Compound  Theory  Remark  Minimum energy thermochemically required for the reaction at 0 K [eV]
dissociative electron attachment to gas-phase SnHF2 yielding SnHF⁻ + F  r2SCAN-D4//ωB97X-D3(BJ)  not checked against measurements  2.43